DFT results

| Formula | Symmetry | Case | Functional | Result |
|---|---|---|---|---|
| Ir | Fm-3m | adsorbed atomic O on the (111) surface, unreconstructed, with the B step (close-packed, with a triangular microfacet), on the vicinal (332) surface with terraces 12.5 Å wide, one O per 8.1 Å of step, with O in the terrace's middle, in an hcp hollow, bonded to 3 Ir of the terrace | PBEsol | height relative to the unrelaxed terrace 1.25 Å; d_min(O-Ir) 2.04 Å |
| cubic copper (Cu) | Fm-3m | gold impurity atom on the (111) facet, top-layer Au_Cu substitution midway between A steps, unreconstructed (557) vicinal with 12.4 Å wide terraces, 1 Au per 7.6 Å of step | PBEsol | height relative to the unrelaxed terrace 0.16 Å; d_min(Au-Cu) 2.57 Å |
| Co | Fm-3m | solute Ag on the (111) surface, unreconstructed, with the B step (close-packed, with a triangular microfacet), on the vicinal (332) surface with terraces 11.3 Å wide, one Ag per 7.3 Å of step, with Ag as an adatom on the terrace, in an hcp hollow | PBEsol | height relative to the unrelaxed terrace 2.08 Å; d_min(Ag-Co) 2.56 Å |
| cubic elemental rhodium (Rh) | Fm-3m | atomic C_ads on the (111) face, surface: vicinal (332) (unreconstructed), step: B (close-packed, triangular microfacet), terrace width: 12.3 Å, coverage: 1 C/8.0 Å of step, site: mid-terrace hcp hollow, coordination: 3 Rh_terrace | PBEsol | height relative to the unrelaxed terrace 0.97 Å; d_min(C-Rh) 1.89 Å |